amorphous Al2O3, reaction Al-O + CH3OH → Al-OCH3 + H-O of one molecule with one Al-O bond, at one 1.81 Å bond picked as typical, with the attacked Al bonded to 4 O, and the leaving O to 4 Al at angles of 105°, 106° and 109° to the bond | rev-vdW-DF2 on r2SCAN+rVV10 geometries (remark: barely checked against measurements; a learned potential made the glass; other bonds change too; probably about 0.2 eV too low, to judge by coupled cluster on molecules; the search is unsure in glasses with a metal; includes the molecule's move from another atom, where it may react more easily; a higher saddle may lie on the way) | barrier to reaction from the molecule's energetically most favourable state beside the bond: 1.27 eV
otherwise clean Si(001)-2×1 at ε∥ = −1.5%, reaction GeH3* → GeH2* + H* (decomposition of an adsorbed fragment; the group's H moves to a surface Si atom that is three or more bonds from its site, and its Ge atom bonds to a surface Si atom that is bonded to its site) at the two atoms of one dimer (Si-GeH3 and Si-H), A = 2.29 nm² per surface cell | HSE06-D3(BJ)//r2SCAN+rVV10 (remark: r2SCAN+rVV10 missed its lab check on barriers; a bare dimer is flat rather than buckled in some state; a lower path may exist; its electronic state is in doubt; other bonds change too; the path was followed in a higher electronic state) | reaction barrier: 0.88 eV | reverse barrier: 0.88 eV | E_a,overall (largest energy increase from any state to a later one): 0.91 eV
SiO2(0001) (α-quartz, 9.7 geminal SiOH/nm²), etch step (*O)2SiF2 + HBr(g) → (*O)SiBrF2 + *OH (HBr breaking the Si-O back bond), simulation cell of 1.44 nm² | RPBE//r2SCAN+rVV10 (remark: r2SCAN+rVV10 missed its lab check on barriers) | reaction barrier measured from the adsorbed initial state: 1.92 eV | transition-state energy relative to the separated reactants: 1.79 eV | reverse barrier: 0.59 eV
β-Si3N4(0001) with 6.0 OH and 6.0 NH per nm², reaction O-H* + Hf(OtBu)4 → O-Hf(OtBu)3* + tBuOH (Hf(OtBu)4 = tetrakis(tert-butoxo)hafnium), 1.50 nm² cell | r2SCAN+rVV10 (remark: this method missed its lab check on barriers; the slab has a lower form) | energy barrier with respect to the adsorbed state: 0.33 eV | transition-state energy relative to the separated reactants: -0.75 eV
H-covered Si(111), reaction H* + H* → H2(g) (recombinative desorption) at two neighbouring top atoms (Ge-H and Ge-H), 1.15 nm² cell | RPBE//r2SCAN+rVV10 (remark: r2SCAN+rVV10 missed its lab check on barriers) | reaction barrier: 1.64 eV | activation energy of the reverse reaction starting from the adsorbed products: 0.11 eV | energetic span δE, max(E_j − E_i) with state j after state i, desorption included: 1.64 eV
TiN (100), bare, reaction pyrrole → C4H4N* + H* (by C-H scission, on the surface's metal atoms), A = 1.16 nm² per cell | RPBE//r2SCAN+rVV10 (remark: r2SCAN+rVV10 missed its lab check on barriers) | energy barrier with respect to the adsorbed state: 1.78 eV | transition-state energy relative to the separated reactants: 2.04 eV
bare tungsten(110), reaction MoCl5 → MoCl5* (between the inhibitors) at a full inhibitor layer of iodoethane (bound by EtI → C2H4* + I* + ½ H2; 2.7 per nm²), A = 1.48 nm² per cell | rev-vdW-DF2//r2SCAN+rVV10 (remark: not checked against measurements; the adsorbed precursor is ionized, so this holds only at about one per cell; the inhibitors move aside, over an unknown barrier; the top may be a constrained point on the way into the layer) | energy barrier with respect to the adsorbed state: 0.14 eV
H-covered GaN(0001), reaction GeH4(g) + H* → GeH3* + H2(g) (exchange with a surface group; the molecule's H atom bonds to the surface group's H atom, and the rest of the molecule stays on the surface) at a surface Ga atom, H on three top atoms in four, 1.05 nm² cell | HSE06-D3(BJ)//r2SCAN+rVV10 (remark: not checked against measurements) | activation energy with respect to the adsorbed reactant: 1.39 eV | transition-state energy relative to the separated reactants: 0.65 eV | activation energy of the reverse reaction starting from the adsorbed products: 1.46 eV
a-Si4O5N2, reaction Si-N + NH3 → Si-NH2 + H-N of one molecule with one Si-N bond, attack at the Si of one SiN4 unit, 1.71 Å bond taken as typical, leaving N shared by 3 Si at 113° and 129° to this bond | r2SCAN+rVV10 (remark: barely checked against measurements; a learned potential made the glass; other bonds change too; probably about 0.2 eV too low, to judge by coupled cluster on molecules; includes the molecule's move from another atom, where it may react more easily; the attacked bond doesn't fully break) | barrier to reaction from the molecule's energetically most favourable state beside the bond: 1.30 eV
H-covered Ge(110), reaction SiCl2(g) + H* → SiHCl2* (insertion in a surface bond) at a surface Ge atom, A = 1.36 nm² per surface cell | ωB97M-V//r2SCAN+rVV10 (remark: not checked against measurements) | activation energy with respect to the adsorbed reactant: 0.82 eV | transition-state energy relative to the separated reactants: 0.40 eV | reverse barrier: 2.29 eV
amorphous HfO2 with 6.7×10¹⁴ OH/cm², reaction Hf(NEtMe)4 → HfC12H32N4(H)* (in which the surface's O-H bond parts, with what it took from the surface in brackets; Hf(NEtMe)4 = tetrakis(ethylmethylamido)hafnium) at a full inhibitor layer of bis(dimethylamino)dimethylsilane (bound by SiMe2(NMe2)2 + H* → SiC4H12N* + C2H7N; 1.7 per nm²), less one molecule per cell,, A = 1.19 nm² per cell | optB88-vdW//r2SCAN+rVV10 (remark: not checked against measurements; crowded by its periodic images; one patch of a glass that a learned potential made) | energy barrier with respect to the adsorbed state: 0.08 eV
hydroxylated monoclinic ZrO2(-111) with 4.5 bridging OH/nm², reaction O-H* + MoO2Cl2 → O-MoO2Cl* + HCl (first ligand exchange), A = 1.33 nm² per surface cell | HSE06-D3(BJ)//r2SCAN+rVV10 (remark: r2SCAN+rVV10 missed its lab check on barriers) | activation energy with respect to the adsorbed reactant: 0.59 eV | transition-state energy relative to the separated reactants: -2.22 eV | activation energy of the reverse reaction starting from the adsorbed products: 0.34 eV | energetic span δE, max(E_j − E_i) with state j after state i, desorption included: 0.68 eV
bare molybdenum(110), reaction MoOCl4 → MoCl4* + O* at a full inhibitor layer of aniline (bound by aniline → C6H6N* + ½ H2; 2.6 per nm²), A = 1.54 nm² per cell | r2SCAN+rVV10 (remark: not checked against measurements; from a constrained structure, not a true saddle; the adsorbed precursor is ionized, so this holds only at about one per cell) | energy barrier with respect to the adsorbed state: 1.39 eV
amorphous Ta2O5 with 4.7×10¹⁴ OH/cm², reaction RuCp2 → Ru(C5H5)* + C5H5* (RuCp2 = bis(cyclopentadienyl)ruthenium), A = 1.27 nm² per cell | HSE06-D3(BJ)//r2SCAN+rVV10 (remark: r2SCAN+rVV10 missed its lab check on barriers; one patch of a glass that a learned potential made; the saddle may be that of another motion; the slab has a lower form) | energy barrier with respect to the adsorbed state: 2.76 eV | transition-state energy relative to the separated reactants: 1.44 eV
Rh(111) with 4.0×10¹⁴ Cl/cm² on its terrace, etch step *RhCl + *Cl → RhCl2(g) (the Rh is an adatom, and takes Cl from the terrace), surface area of 0.99 nm² per cell | RPBE//r2SCAN+rVV10 (remark: not checked against measurements; a higher saddle may lie on the way; its electronic state is in doubt; r2SCAN+rVV10's magnetism here may be an artefact) | activation energy E_a: 0.06 eV | E_a,rev (from the adsorbed products): 0.36 eV
amorphous MoO3 with an OH density of 4.1 nm⁻², as a model of native Mo oxide, reaction OH* + EtOH → OEt* + H2O (EtOH = ethanol), A = 1.46 nm² per cell | rev-vdW-DF2//r2SCAN+rVV10 (remark: r2SCAN+rVV10 missed its lab check on barriers; one patch of a glass that a learned potential made) | energy barrier with respect to the adsorbed state: 0.93 eV | transition-state energy relative to the separated reactants: -0.17 eV
amorphous WO3 surface bearing 4.1 OH groups per square nanometer, a model of the native oxide on W metal, reaction RuCp2 → Ru(C5H5)* + C5H5* (RuCp2 = bis(cyclopentadienyl)ruthenium), A = 1.46 nm² per cell | rev-vdW-DF2//r2SCAN+rVV10 (remark: r2SCAN+rVV10 missed its lab check on barriers; from a constrained structure, not a true saddle; one patch of a glass that a learned potential made) | energy barrier with respect to the adsorbed state: 3.66 eV | transition-state energy relative to the separated reactants: 2.79 eV